According to Boltzmann equation in r2SCAN, Ti2VO5 [C2/c] (remark: without scattering by spins) has a lattice thermal conductivity anisotropy ratio κ_max/κ_min at 300 K (BTE, r2SCAN) of 1.21, a lattice thermal conductivity along the least conductive direction at 300 K (BTE, r2SCAN) of 8.72 W m-1 K-1 and an average lattice thermal conductivity at 300 K (r2SCAN) of 9.46 W m-1 K-1.